Crystal & Space group & System & Functional & Calculated band-gap energy [eV] \\
\hline
BaOsGeO₆ & P312, #149 & +1.2% shear strain between [1-100] and [11-20] & SCAN0 & 2.64 \\